At the r2SCAN meta-GGA level, the Y-Rh-In compound YRh2In (space group P4/mmm) shows a minimum Rh–In interatomic distance of 2.81 Å and a minimum Y–Rh interatomic distance of 2.93 Å.
At the r2SCAN+rVV10 level, CdS (space group R3m) shows a minimum Cd–S interatomic distance of 2.53 Å.
According to r2SCAN meta-GGA, calcium lanthanum silicide (Ca3La3Si4) (space group Amm2) has a smallest silicon–silicon separation d_min of 2.42 Å, a minimum Ca–Si interatomic distance of 3.13 Å and a minimum La–Si interatomic distance of 3.20 Å.
According to r2SCAN+rVV10, lead bismuth sulfide (Pb2Bi2S5) (space group P-3m1) has a minimum Bi–S interatomic distance of 2.73 Å and a minimum Pb–S interatomic distance of 2.94 Å.
At the r2SCAN meta-GGA level, Sc4InN2S (space group P-6m2) shows a minimum Sc–N interatomic distance of 2.25 Å, a minimum Sc–S interatomic distance of 2.60 Å and a minimum Sc–In interatomic distance of 3.13 Å.
At the r2SCAN meta-GGA level, the Mg-Mn-Al compound Mg17MnAl11 (space group Cm) shows a minimum Mn–Al interatomic distance of 2.62 Å, a smallest aluminum–aluminum separation d_min of 2.67 Å, a minimum Mg–Al interatomic distance of 2.86 Å, a minimum Mg–Mn interatomic distance of 2.86 Å and a smallest magnesium–magnesium separation d_min of 2.98 Å.
At the r2SCAN+rVV10 level, C16H14O4 (space group Cc) shows a minimum C–H interatomic distance of 1.08 Å, a minimum C–O interatomic distance of 1.22 Å and a smallest carbon–carbon separation d_min of 1.38 Å.
According to r2SCAN meta-GGA, Y2CoCuGe4 (space group Amm2) has a minimum Co–Ge interatomic distance of 2.26 Å, a minimum Cu–Ge interatomic distance of 2.29 Å, a minimum Y–Ge interatomic distance of 3.08 Å and a minimum Y–Cu interatomic distance of 3.09 Å.
At the r2SCAN meta-GGA level, Dy2HgO4 (space group C2/m) shows a minimum Hg–O interatomic distance of 1.99 Å and a minimum Dy–O interatomic distance of 2.21 Å.
At the r2SCAN meta-GGA level, europium copper zinc phosphide (Eu3Cu2Zn2P4) (space group P-3m1) shows a minimum Cu–P interatomic distance of 2.34 Å, a minimum Zn–P interatomic distance of 2.43 Å, a minimum Eu–P interatomic distance of 2.99 Å and a minimum Eu–Cu interatomic distance of 3.11 Å.
According to r2SCAN+U, Na2CaFeCl6 (space group P1) has a minimum Fe–Cl interatomic distance of 2.46 Å, a minimum Ca–Cl interatomic distance of 2.69 Å and a minimum Na–Cl interatomic distance of 2.71 Å.
According to r2SCAN meta-GGA, the U-Pd-Ga compound UPdGa5 (space group P4/mmm) has a minimum Pd–Ga interatomic distance of 2.57 Å, a smallest gallium–gallium separation d_min of 2.79 Å and a minimum U–Ga interatomic distance of 2.98 Å.